Hf5ZnSb3 (P63/mcm), neutral Hf vacancy (7-fold site), 36-atom cell, from the pure elements by PET-MAD-S 1.6 (machine-learned potential) => formation energy 1.71 eV
NaIO3 (100) surface (Pnma), 12.8 Å thick film by DFT-LDA => ionisation energy 6.95 eV